4H-SiC, H interstitial defect (H_i), N↑ − N↓ equivalent to 1 μB at q = 0 and 0 μB at q = -1, higher-lying local minimum at q = -1 by HISS + one-dimensional multiphonon theory with HSE06 coupling (remark: one charge is never the lowest (negative U); such values missed their lab check badly, and real capture can be far faster) -> electron capture cross-section σ_n at 300 K via direct multiphonon emission, defect charge q = 0 before capture 5e-19 cm²
CCHCH(C)O* → CCHCHO* + C* on Ru(0001) by optB88-vdW//rev-vdW-DF2 (remark: not checked against measurements) -> ΔE_r (each adsorbed species calculated separately) -0.81 eV
Co(acac) adsorbed on Al/Co-terminated CoAl(110), acac: acetylacetonate by rev-vdW-DF2 (remark: the program warned about an electronic state) -> shortest Co-Co bond length at the adsorbate/surface interface 2.24 Å, nearest surface Al distance from adsorbate Co 2.43 Å, nearest surface Co distance from adsorbate C 2.02 Å, nearest surface Al distance from adsorbate O 1.96 Å, nearest surface Co distance from adsorbate O 1.99 Å, longest C–C bond in the adsorbed species 1.51 Å
6-cation-layer rutile (P42/mnm) TiO2(101) slab in vacuum, clean film held at -2% biaxial lattice strain by one-shot HSE06 on r²SCAN+rVV10 orbitals and geometries (remark: not checked against measurements; one-shot gaps come out too wide in this compound; the k-mesh can miss a band edge) -> average electron affinity (EA) of the top and bottom surfaces 3.71 eV, calculated band-gap energy (counting any surface states) 4.1 eV
hcp Re (P6_3/mmc) by RPBE (remark: not checked against measurements; the lattice has imaginary phonons at 295 K in one or more functionals) -> ħ²ω_p² (Drude, E ∥ a) 45.2 eV², squared Drude plasma frequency (ħω_p)² along c 72.0 eV²
diamond-cubic Ge (Fd-3m), Ir on Ge's site, net spin 1 μB at charge 0 and 0 μB at charge -1 by HISS + one-dimensional multiphonon theory with HSE06 coupling (remark: the spin is unsure; from an extrapolated curve; other routes probably dominate; such values missed their lab check badly, and real capture can be far faster) -> direct multiphonon-emission cross section for valence-band hole capture at 300 K, q = -1 5e-17 cm²
pair of neutral Si and Ta atoms in vacuum, most stable electronic state found, E = 0 for the dissociated atoms by scalar-relativistic PBE0 (remark: not checked against measurements; lacks spin-orbit coupling, which matters here) -> two-body interaction energy at 1.5 Å separation 11.37 eV, two-body interaction energy at 1.6 Å separation 6.188 eV, two-body interaction energy at 1.8 Å separation 0.270 eV, two-body interaction energy at 2 Å separation -2.219 eV, two-body interaction energy at 2.2 Å separation -2.908 eV
low-density a-InGaZnO4 model with ρ = 5.53 g·cm⁻³, In atom (neighbours O at 2.08, 2.10 and 2.24 Å; H at 1.68 Å; nearest metal In at 3.37 Å; 1.68 Å from the defect) at an O vacancy holding one H (charge 0; as H on metal; the missing O was bonded to 2 In and 1 Zn; nearest metals In at 1.9 Å, In at 2.3 Å, Zn at 2.4 Å, In at 3.2 Å and Zn at 3.3 Å) by DFT-r2SCAN (remark: a learned potential made the glass; this form is never the stable one in HSE06) -> N_s↑ − N_s↓ in the atom's PAW sphere -0.006 electrons, p-projected spin density integrated over the atomic PAW sphere 0.001 electrons, n_d↑ − n_d↓ in the atom's PAW sphere 0.006 electrons
an isolated pair of neutral Ta and Re atoms, lowest electronic state found, spin-unrestricted by scalar-relativistic r²SCAN -> ⟨S²⟩ at 1.6 Å 0.14, ⟨S²⟩ at 1.8 Å 0.00, ⟨S²⟩ at 2 Å 1.01
ion-pair production in the gas phase (e + FeBr2(CO)2 → FeBr(CO)2⁺ + Br⁻ + e) by ωB97M-V//ωB97X-D3(BJ) (remark: not checked against measurements) -> 0 K thermochemical threshold energy 7.26 eV
amorphous In-Ga-Zn-O (In:Ga:Zn = 4:2:3), Zn atom (neighbours O at 1.90, 1.98 and 2.03 Å; H at 1.82 Å; nearest metal Zn at 3.02 Å; 1.82 Å from the defect) at an O vacancy holding one H (charge +1; as H on metal; the missing O was bonded to 2 In and 2 Zn; nearest metals Zn at 1.8 Å, Zn at 1.9 Å, In at 2.0 Å, In at 2.6 Å and In at 3.7 Å) by r²SCAN ΔSCF (remark: not checked against measurements; a learned potential made the glass; without the cell's charged background, about 0.2 eV higher per unit of positive charge) -> core-electron binding energy shift ΔCEBE of Zn 2p from the Zn mean in the defect-free film 0.32 eV
polar o-HfO2 co-doped on the cation sublattice with Ca (3.12%) and Nb (6.25%), σ = 0, Hf29Nb2CaO64 SQS (one configuration), monodomain, direction 1 = longest axis, direction 3 = +P defined from the fluorite structure by r²SCAN+rVV10 (remark: not checked against measurements) -> elastic constant C11 394 GPa, elastic constant C22 405 GPa, elastic constant C33 393 GPa, elastic constant C23 131 GPa, elastic constant C13 115 GPa, elastic constant C12 152 GPa
Mo adatom on a free-standing 1H-TaS2 monolayer with a V_S2 column vacancy (top and bottom S of the same column missing) by RPBE on rev-vdW-DF2 geometries (remark: not checked against measurements) -> activation energy for penetration of the sheet from the site where it lands 2.51 eV
oxygen interstitial defect in a-In-Zn-O, In/Zn = 1/3, at a site where it rests at charge 0 as a peroxide ion, with O bonded to Zn at 2.07 Å, In at 2.28 Å, In at 2.41 Å, and O bonded to Zn at 2.05 Å, Zn at 2.10 Å, In at 2.22 Å by DFT-HSE06 (remark: a learned potential made the glass; not checked against measurements, and a related check on crystals missed; a single hole may be bound too weakly; one site in one model; includes a lasting rearrangement of the glass) -> defect correlation energy U_eff -0.20 eV
elementary step SiBr2CH3* + * → SiBrCH3* + Br* on Mo(110) by harmonic transition-state theory on RPBE//rev-vdW-DF2 (remark: a reactant or product has no intact minimum; further bonds break past the saddle) -> log10 of the rate constant of the forward reaction in s⁻¹ at 200 °C 11.2, log10 of the rate constant of the forward reaction in s⁻¹ at 300 °C 11.4, log10 of the rate constant of the forward reaction in s⁻¹ at 400 °C 11.5
a 4-atom W cluster on α-cristobalite SiO2(101) with 4.9 NH2 per nm², unreacted with the surface by rev-vdW-DF2 (remark: the same calculation in r2SCAN+rVV10 missed its lab check; may include a change of the surface itself; rests on an intact structure that is metastable against reacting with the surface; the surface is metastable, as it has a lower form; the flat form isn't level) -> energy of the heaped or upright form less the flat-lying form 0.32 eV
the gas-phase ion-pair formation e⁻ + CH2FBr → CH2F⁺ + Br⁻ + e⁻ by r²SCAN-D4//ωB97X-D3(BJ) (remark: not checked against measurements) -> 0 K thermochemical threshold energy 8.77 eV
hexagonal GaN, N–N complex (N_i–N_i), q = 0 by DFT-r2SCAN -> net Bader charge of one nitrogen atom located 3.3 Å from the centre of the defect -1.61 e, net Bader charge of one gallium atom located 4.3 Å from the centre of the defect 1.61 e
atomic Co adsorbed on Co/Si-terminated CoSi(100) precovered with 12.8 Si per nm², A = 1.56 nm² by rev-vdW-DF2 (remark: the surface itself rearranges; the layer rearranges into a higher form than its reference, and a lower one may exist) -> q_Bader(ads) -0.53 e, adsorption-induced work function change 0.08 eV, highest harmonic vibrational frequency of the adsorbate 254 1/cm
Ga + Ga system (two neutral atoms in free space), most stable electronic state found, E = 0 for the dissociated atoms by scalar-relativistic ωB97M-V (remark: not checked against measurements) -> two-body interaction energy at 0.25 Å separation 9829.2 eV, two-body interaction energy at 0.3 Å separation 6469.5 eV, two-body interaction energy at 0.35 Å separation 4302.4 eV, two-body interaction energy at 0.4 Å separation 2920.4 eV, two-body interaction energy at 0.45 Å separation 2062.6 eV, two-body interaction energy at 0.5 Å separation 1507.5 eV
monoclinic HfO2 (P21/c), Re on Hf's site, net spin 0 μB at charge +3 and 1 μB at charge +2 by HISS + one-dimensional multiphonon theory with HSE06 coupling (remark: the host also self-traps holes; the repulsion is overstated; such values missed their lab check badly, and real capture can be far faster) -> direct multiphonon-emission cross section for valence-band hole capture at 300 K, q = +2 1.2e-23 cm²
gas-phase ion-pair formation e⁻ + GeCl4(PMe3) → GeCl3(PMe3)⁺ + Cl⁻ + e⁻ by PBE0-D3(BJ)//ωB97X-D3(BJ) (remark: not checked against measurements) -> 0 K thermochemical threshold energy 5.40 eV
the reaction Ti(NH3)F4* → Ti(NH3)F3* + F* on N/Ti-terminated TiN(100) by RPBE//rev-vdW-DF2 -> E_a from the adsorbed reactant 1.49 eV
clean W(110), ordered monolayer of the alcohol C18H38O (R-OH → RO* + ½ H2, R = octadecyl), molecular coverage 3.54 nm⁻², 1 per periodic cell by rev-vdW-DF2 (remark: this kind of calculation missed its lab check) -> monolayer height, measured from the uncoated surface's highest atom to the molecules' highest atom with H omitted 15.9 Å